Calculated properties

Formula & Space group & Functional & ρ [g cm⁻³] & Decomposition energy ΔE$_{d}$ (compound minus competing phases) [meV per atom] & Energy of cohesion [eV per atom] & DOS at the Fermi level [per eV per atom] \\
\hline
SrPd & Cmcm & DFT-r2SCAN & 5.94 & -18 & 3.55 & 0.24 \\